CaPtO3 in Cmcm / HSE12 / computed bandgap: 3.57 eV
HfSn4Se10 in P-3m1, +0.75% biaxial strain in the (0001) plane / r²SCAN+D3(BJ) / V/N: 26.3 Å^3/atom